DFT results

## Rb2K2ZnSb2 in R-3m
r²SCAN+rVV10 results
electron effective mass mn* (density of states): 0.26 m0
300 K effective density of conduction-band states NC: 3.3e+18 per cm³
CB1–CB2 separation: 1.31 eV
effective mass (holes): 2.8 m0
hole DOS mass mdh: 6.5 m0
effective DOS Nv (T = 300 K): 4.1e+20 per cm³

## orthorhombic Ca2TiO4 in No. 70
DFT-r2SCAN results
average volume per atom: 14 Å3/atom

## rhombohedral Sc4Co2CuZn in No. 166
DFT-r2SCAN results
electron occupation of the 3d subshell per scandium atom: 2.0
occupied Sc 3d band center relative to the Fermi level: -1.68 eV
electron occupation of the 3d subshell per cobalt atom: 7.9
occupied Co 3d band center relative to the Fermi level: -1.89 eV
electron occupation of the 3d subshell per copper atom: 9.7
occupied Cu 3d band center relative to the Fermi level: -3.37 eV

## triclinic Cu2PuCl8 in No. 2
r²SCAN+U+rVV10 results
magnitude of the Cu spin magnetic moment with spin-orbit coupling: 0.57 Bohr magnetons
magnitude of the Pu spin magnetic moment with spin-orbit coupling: 3.61 Bohr magnetons
total spin magnetization with SOC: 1.86 μB per formula unit